formula  symmetry  method  calculated band gap [eV]  experiment
trigonal antimony selenide bromide  P3m1, no. 156  PBE0  1.83  SbSeBr (SbSI type, Pnma): band gap 1.84 eV